Simulation summary

Compound	Space group	Theory	Electron effective mass m* [m₀]
Bi2Sn2O7	C2/m	DFT (PBEsol)	0.60